{"formula": "BN", "sg": "F-43m", "case": "intrinsic stacking fault (ISF) on (111)", "xc": "DFT-r2SCAN", "fault energy [mJ/m²]": 208, "fault energy before relaxation [mJ/m²]": 224}
{"formula": "vapor-phase conversion of In(CH3)3 and SiH2I2 into In(CH3)2I and SiH2ICH3 by exchange of ligands", "xc": "PW6B95-D3(BJ)//ωB97X-D3(BJ)", "remark": "not checked against measurements", "reaction enthalpy at 298 K [kJ/mol]": -114.6}
{"formula": "gaseous InEt", "case": "name: ethylindium", "xc": "binary-encounter-Bethe (BEB) theory on Hartree-Fock orbitals with an ωB97M-V threshold", "remark": "not checked against measurements", "total electron-impact ionization cross section at 50 eV [Å²]": 10.2, "total electron-impact ionization cross section at 70 eV [Å²]": 10.6, "total electron-impact ionization cross section at 100 eV [Å²]": 10.1, "total electron-impact ionization cross section at 200 eV [Å²]": 8.00, "total electron-impact ionization cross section at 500 eV [Å²]": 4.77, "total electron-impact ionization cross section at 1000 eV [Å²]": 2.93}
{"formula": "the gas-phase reaction CH3OH → HCHO + H2", "xc": "optB88-vdW//PBE0-D3(BJ)", "remark": "the same calculation in ωB97M-V missed its lab check on main-group barriers", "activation enthalpy at 298 K (one step) [kJ/mol]": 342.3}
{"formula": "zero-bias junction of w-GaN(0001) with Ti-terminated TiC(111) on both sides", "case": "8 cation planes thick, rock-salt TiC strained to fit the film, abrupt single-domain model, at the interface that the polarization points away from", "xc": "r²SCAN+rVV10", "remark": "not checked against measurements", "distance from the film's outermost cations to the electrode's first plane [Å]": 2.66, "buckling of the electrode's first plane [Å]": 0.00, "Bader charge of the nearer half of the electrode [e/nm²]": 5.57, "mean Bader charge of the film's outermost N [e]": -1.66, "greatest height of the film's N beyond its outermost cations [Å]": 0.64}
{"formula": "the reaction Co(tmeda)Cl2* + SiI3* → Co(tmeda)Cl* + SiClI3* on Co/Si-terminated CoSi(100)", "case": "tmeda: tetramethylethylenediamine", "xc": "RPBE//rev-vdW-DF2", "remark": "this method puts whole depositions too far uphill; an adsorbate has partly split", "reaction energy (each species adsorbed separately) [eV]": 0.40}
{"formula": "Cu/α-Al2O3(0001) (single adatom, clean surface)", "xc": "HSE06//r²SCAN+rVV10", "remark": "the same calculation in r2SCAN+rVV10 missed its lab check on barriers", "hopping diffusion barrier in the easiest direction [eV]": 0.192}
{"formula": "C_i at the (131) twin in C54 TiSi2", "case": "Γ = 1/0.73 atoms/nm², orthorhombic axes labelled so that a < b < c", "xc": "DFT-PBEsol", "remark": "not checked against measurements", "Rice-Wang change in the work of separation per solute atom (negative if embrittling) (solute left where the cleavage finds it) [eV]": 0.22}
{"formula": "Ge–O bond cleavage in Ge(OH)3-OGeH3 (a cluster model of GeO2) by HF2⁻ in aqueous solution", "case": "extra explicit waters: 3, etchant: 1 M, mechanism: associative", "xc": "ωB97M-V/SMD//B3LYP-D4", "remark": "this method missed its lab check", "electronic energy of the product complex relative to the separated reactants [kJ/mol]": -92.7}
{"formula": "monoclinic HfO2", "sg": "P21/c", "case": "S on O's site next to interstitial F, charge -1, on the O site with 3 Hf at 2.04 to 2.14 Å", "xc": "DFT-r2SCAN", "Bader charge of O (one atom 3.8 Å from the defect's centre, the higher in value of 2 sorts there) [e]": -1.29}
{"formula": "NiAl(110) with 1.1 Cl per nm² on its terrace", "case": "etch step *NiCl + *Cl → NiCl2(g) (the Ni is an adatom, and takes Cl from the terrace), 0.92 nm² cell", "xc": "r²SCAN+rVV10", "remark": "the saddle may be that of another motion", "Ni-Cl distance at the transition state (a bond that the reaction forms) [Å]": 3.33, "Ni-Cl distance at the transition state (a bond that the reaction breaks, shorter of two) [Å]": 3.26, "Ni-Cl distance at the transition state (a bond that the reaction breaks, longer of two) [Å]": 3.67, "lower bound on the transition state's imaginary frequency [cm-1]": 46}
{"formula": "F on O's site in a stack of amorphous HfO2 and amorphous SiO2 between TiN(001) electrodes with 1.7 more O per nm²", "case": "site 2.1 Å from the electrode's outer plane (interface 1, amorphous HfO2), 2 Hf + 1 Ti neighbours, 8.6×10¹³ /cm²", "xc": "DFT-PBEsol", "remark": "one site in one model", "number of Bader electrons that the electrode gains from the defect": 0.43, "Bader charge of the F atom [e]": -0.78}